Simulation summary

Within ωB97X-D3(BJ), the transition state of the gas-phase reaction Mo(cyclo[CH2CHCHCHCHCHCH])(CO)2 + HOSiH2OSiH2OH → MoH(cyclo[CH2CHCHCHCHCHCH])(OSiH2OSiH2OH)(CO)2 (singlet path; second reactant: a molecular model of a pair of neighbouring silanols; surface modeled: silica) is found to have a modulus of the imaginary frequency ω‡ of 1170 cm-1 and a sum of Hirshfeld charges on the atoms of the first reactant of 0.28 e. Within ωB97X-D3(BJ), the transition state of the gas-phase reaction WCl5 + SiH(OSiH3)3 → W(Si(OSiH3)3)Cl4 + HCl (doublet path; second reactant: a molecular model of a hydride; surface modeled: silica) (remark: another of the model's groups binds in the highest saddle, which may lie too low) is found to have a modulus of the imaginary frequency ω‡ of 116 cm-1, an internuclear distance R(W–O) of the additional bond between the two reactant fragments of 2.35 Å, a Mayer bond index of the additional W–O bond joining the two reactants of 0.22, a sum of Hirshfeld charges on the atoms of the first reactant of -0.11 e and a total spin population on the atoms of the first reactant of 1.03. the TS of the oxidative addition W(CO)₅(g) + Si₂H₆(g) → W(SiH₃)₂(CO)₅(g) (singlet path) was studied in ωB97X-V, where its modulus of the imaginary frequency ω‡ equals 208 cm-1 and its sum of Hirshfeld charges on the atoms of the first reactant equals -0.06 e. the transition state of the gas-phase oxidative addition Rh(acac)(cod) + H2 → RhH2(acac)(cod) (singlet path; acac: acetylacetonate, cod: 1,5-cyclooctadiene) was studied in ωB97X-D3(BJ), where its modulus of the imaginary frequency ω‡ equals 856 cm-1 and its sum of Hirshfeld charges on the atoms of the first reactant equals 0.07 e. the saddle point for the gas-phase MoOCl₄ + H → MoOCl₃ + HCl abstraction reaction (doublet path) was studied in ωB97X-D3(BJ), where its modulus of the imaginary frequency ω‡ equals 446 cm-1, its sum of Hirshfeld charges on the atoms of the first reactant equals -0.03 e and its total spin population on the atoms of the first reactant equals 0.17. Within ωB97X-D3(BJ), the transition state of the gas-phase silylation RuCp2 + SiH4 → Ru(SiH3)Cp + CpH (singlet path, step 1 of 2) is found to have a modulus of the imaginary frequency ω‡ of 228 cm-1, an internuclear distance R(Ru–H) of the additional bond between the two reactant fragments of 1.98 Å, a Mayer bond index of the additional Ru–H bond joining the two reactants of 0.20 and a sum of Hirshfeld charges on the atoms of the first reactant of 0.08 e. the transition state of the gas-phase addition MoO2I2 + NH3 → Mo(NH2O)(OH)I2 (triplet path, step 1 of 2) was studied in ωB97X-D3(BJ), where its modulus of the imaginary frequency ω‡ equals 1059 cm-1, its internuclear distance R(I–H) of the additional bond between the two reactant fragments equals 2.61 Å, its Mayer bond index of the additional I–H bond joining the two reactants equals 0.14, its internuclear distance R(O–N) of the additional bond between the two reactant fragments equals 1.66 Å, its Mayer bond index of the additional O–N bond joining the two reactants equals 0.64 and its sum of Hirshfeld charges on the atoms of the first reactant equals -0.50 e. the transition state of the gas-phase insertion TiI4 + SiF2 → Ti(SiF2I)I3 (singlet path) was studied in ωB97X-D3(BJ), where its modulus of the imaginary frequency ω‡ equals 34 cm-1 and its sum of Hirshfeld charges on the atoms of the first reactant equals 0.13 e. the transition state of the gas-phase reaction WF6 + Si(OCH3)(OSiH3)3 → W(CH3O)F5 + SiF(OSiH3)3 (singlet path; second reactant: a molecular model of a methoxy group; surface modeled: silica) was studied in ωB97X-D3(BJ), where its modulus of the imaginary frequency ω‡ equals 68 cm-1 and its sum of Hirshfeld charges on the atoms of the first reactant equals -0.01 e. Within ωB97X-D3(BJ), the transition state of the gas-phase oxygen transfer WO2Cl2 + CO → WOCl2 + CO2 (singlet path) is found to have a modulus of the imaginary frequency ω‡ of 497 cm-1, an internuclear distance R(W–C) of the additional bond between the two reactant fragments of 2.08 Å, a Mayer bond index of the additional W–C bond joining the two reactants of 0.78 and a sum of Hirshfeld charges on the atoms of the first reactant of -0.02 e. Within ωB97X-D3(BJ), the transition state of the gas-phase ligand exchange Ga(CH3)3 + SiH2Cl2 → GaH(CH3)2 + SiHCl2CH3 (singlet path) is found to have a modulus of the imaginary frequency ω‡ of 178 cm-1, an internuclear distance R(Ga–Si) of the additional bond between the two reactant fragments of 2.61 Å, a Mayer bond index of the additional Ga–Si bond joining the two reactants of 0.28 and a sum of Hirshfeld charges on the atoms of the first reactant of 0.14 e. Within ωB97X-D3(BJ), the gas-phase addition TS for MoO₂Cl₂ + H₂ → Mo(OH)₂Cl₂ (singlet path) is found to have a modulus of the imaginary frequency ω‡ of 2041 cm-1, an internuclear distance R(Mo–H) of the additional bond between the two reactant fragments of 2.40 Å, a Mayer bond index of the additional Mo–H bond joining the two reactants of 0.18 and a sum of Hirshfeld charges on the atoms of the first reactant of -0.10 e. the transition state for the gas-phase protolysis reaction ZrCl₄ + H₂O₂ → Zr(OOH)Cl₃ + HCl (singlet path) was studied in ωB97X-D3(BJ), where its modulus of the imaginary frequency ω‡ equals 455 cm-1 and its sum of Hirshfeld charges on the atoms of the first reactant equals -0.07 e. the transition state of the gas-phase ligand exchange Ru(CH3)Cp(CO)2 + SiH2Cl2 → RuCpCl(CO)2 + SiH2ClCH3 (singlet path) was studied in ωB97X-D3(BJ), where its modulus of the imaginary frequency ω‡ equals 153 cm-1 and its sum of Hirshfeld charges on the atoms of the first reactant equals 0.53 e. the transition state of the gas-phase protolysis Mo(CH2CHCH2)Cp(CO)2 + CH3OH → Mo(CH2CHCH2)(CH3O)(CO)2 + CpH (singlet path) was studied in ωB97X-D3(BJ), where its modulus of the imaginary frequency ω‡ equals 888 cm-1 and its sum of Hirshfeld charges on the atoms of the first reactant equals 0.05 e. Within ωB97X-D3(BJ), the transition state of the gas-phase abstraction Ta((CH3)3CN)(N(CH3)2)3 + H → Ta(CH3C(CH2)(CH3)N)(N(CH3)2)3 + H2 (doublet path) is found to have a modulus of the imaginary frequency ω‡ of 1369 cm-1, a sum of Hirshfeld charges on the atoms of the first reactant of 0.05 e and a total spin population on the atoms of the first reactant of 0.62. Within ωB97X-D3(BJ), the transition state for the gas-phase protolysis reaction NbI₅ + HCOOH → Nb(HCOO)I₄ + HI (singlet path) is found to have a modulus of the imaginary frequency ω‡ of 104 cm-1 and a sum of Hirshfeld charges on the atoms of the first reactant of 0.13 e. the transition state of the gas-phase ligand metathesis of GeCl₄ with AlI₃ yielding GeCl₃I and AlClI₂ (singlet path) was studied in ωB97X-D3(BJ), where its modulus of the imaginary frequency ω‡ equals 64 cm-1 and its sum of Hirshfeld charges on the atoms of the first reactant equals 0.01 e. the transition state of the gas-phase ligand exchange PtCl2(CO)2 + Zn(C2H5)2 → Pt(C2H5)Cl(CO)2 + Zn(C2H5)Cl (singlet path) was studied in ωB97X-D3(BJ), where its modulus of the imaginary frequency ω‡ equals 149 cm-1, its internuclear distance R(Cl–Zn) of the additional bond between the two reactant fragments equals 2.64 Å, its Mayer bond index of the additional Cl–Zn bond joining the two reactants equals 0.23 and its sum of Hirshfeld charges on the atoms of the first reactant equals 0.10 e. Within ωB97X-D3(BJ), the transition state of the gas-phase ligand exchange CoCp(CO)2 + AlH3 → CoH(CO)2 + AlH2Cp (singlet path, step 2 of 2) is found to have a modulus of the imaginary frequency ω‡ of 263 cm-1, an internuclear distance R(Co–Al) of the additional bond between the two reactant fragments of 2.46 Å, a Mayer bond index of the additional Co–Al bond joining the two reactants of 0.34 and a sum of Hirshfeld charges on the atoms of the first reactant of 0.05 e. the transition state of the gas-phase ligand exchange InCp + Al(CH3)3 → In(CH3) + Al(CH3)2Cp (singlet path) was studied in ωB97X-D3(BJ), where its modulus of the imaginary frequency ω‡ equals 42 cm-1 and its sum of Hirshfeld charges on the atoms of the first reactant equals 0.19 e. the saddle point for WCl₅ + B(OH)(OSiH₃)₂ → W(OB(OSiH₃)₂)Cl₄ + HCl on the gas-phase potential energy surface (doublet path; second reactant: a molecular model of boron's hydroxyl; surface modeled: silica) was studied in ωB97X-D3(BJ), where its modulus of the imaginary frequency ω‡ equals 975 cm-1, its sum of Hirshfeld charges on the atoms of the first reactant equals 0.02 e and its total spin population on the atoms of the first reactant equals 0.99. the saddle point for gas-phase formation of SiHCl₂SiClF₂ from SiHCl₃ and SiF₂ by insertion (singlet path) was studied in ωB97X-D3(BJ), where its modulus of the imaginary frequency ω‡ equals 207 cm-1 and its sum of Hirshfeld charges on the atoms of the first reactant equals -0.01 e. the gas-phase TS connecting the reactants WCl₅ and Si(NH₂)(OSiH₃)₃ with the products W(NH₂)Cl₄ and SiCl(OSiH₃)₃ (doublet path; second reactant: a molecular model of an amino group on oxide; surface modeled: silicon oxynitride) was studied in ωB97X-D3(BJ), where its modulus of the imaginary frequency ω‡ equals 217 cm-1, its sum of Hirshfeld charges on the atoms of the first reactant equals 0.00 e and its total spin population on the atoms of the first reactant equals 1.00. the transition state of the gas-phase silylation Rh(EtCp)(CO)2 + SiH4 → Rh(SiH3)(CO)2 + EtCpH (singlet path; EtCpH: 1-ethylcyclopentadiene) was studied in ωB97X-D3(BJ), where its modulus of the imaginary frequency ω‡ equals 986 cm-1, its internuclear distance R(Rh–H) of the additional bond between the two reactant fragments equals 1.71 Å, its Mayer bond index of the additional Rh–H bond joining the two reactants equals 0.42 and its sum of Hirshfeld charges on the atoms of the first reactant equals 0.08 e. the transition state for the gas-phase silylation reaction CuI + SiH₄ → Cu(SiH₃) + HI (singlet path) was studied in ωB97X-D3(BJ), where its modulus of the imaginary frequency ω‡ equals 833 cm-1, its internuclear distance R(Cu–H) of the additional bond between the two reactant fragments equals 1.48 Å, its Mayer bond index of the additional Cu–H bond joining the two reactants equals 0.56, its internuclear distance R(I–Si) of the additional bond between the two reactant fragments equals 4.45 Å, its Mayer bond index of the additional I–Si bond joining the two reactants equals 0.12 and its sum of Hirshfeld charges on the atoms of the first reactant equals 0.16 e. the abstraction TS for Zn(C₂H₅)₂(g) + CH₃(g) → Zn(CH₃CH)(C₂H₅)(g) + CH₄(g) (doublet path) was studied in ωB97X-D3(BJ), where its modulus of the imaginary frequency ω‡ equals 1620 cm-1, its sum of Hirshfeld charges on the atoms of the first reactant equals 0.03 e and its total spin population on the atoms of the first reactant equals 0.47. Within ωB97X-D3(BJ), the transition state of the gas-phase oxidative addition CoCp(CO) + H2 → CoH2Cp(CO) (singlet path, step 2 of 2) is found to have a modulus of the imaginary frequency ω‡ of 638 cm-1 and a sum of Hirshfeld charges on the atoms of the first reactant of 0.03 e. Within ωB97X-D3(BJ), the transition state of the gas-phase silylation Pt(MeCp)(CH3)3 + SiH2Cl2 → Pt(SiHCl2)(MeCp)(CH3)2 + CH4 (singlet path, step 2 of 2) is found to have a modulus of the imaginary frequency ω‡ of 514 cm-1, an internuclear distance R(Pt–H) of the additional bond between the two reactant fragments of 1.53 Å, a Mayer bond index of the additional Pt–H bond joining the two reactants of 0.70, an internuclear distance R(C–Si) of the additional bond between the two reactant fragments of 2.37 Å, a Mayer bond index of the additional C–Si bond joining the two reactants of 0.43 and a sum of Hirshfeld charges on the atoms of the first reactant of 0.02 e. the transition state of the gas-phase protolysis Mo(N(CH3)2)4 + CH3OH → Mo(N(CH3)2)3(CH3O) + HN(CH3)2 (singlet path) was studied in ωB97X-D3(BJ), where its modulus of the imaginary frequency ω‡ equals 880 cm-1 and its sum of Hirshfeld charges on the atoms of the first reactant equals 0.15 e. Within ωB97X-D3(BJ), the transition state of the gas-phase ligand exchange Si(CH3)3(N(CH3)2) + BH3 → SiH(CH3)3 + BH2N(CH3)2 (singlet path) is found to have a modulus of the imaginary frequency ω‡ of 153 cm-1, an internuclear distance R(Si–B) of the additional bond between the two reactant fragments of 2.35 Å, a Mayer bond index of the additional Si–B bond joining the two reactants of 0.25 and a sum of Hirshfeld charges on the atoms of the first reactant of 0.16 e. Within ωB97X-D3(BJ), the transition state of the gas-phase reaction Ti(N(CH3)2)4 + C6H5OH → Ti(OC6H5)(N(CH3)2)3 + HN(CH3)2 (singlet path; second reactant: a molecular model of a phenolic hydroxyl; surface modeled: an oxidised carbon mask, or a resist) is found to have a modulus of the imaginary frequency ω‡ of 444 cm-1 and a sum of Hirshfeld charges on the atoms of the first reactant of 0.07 e.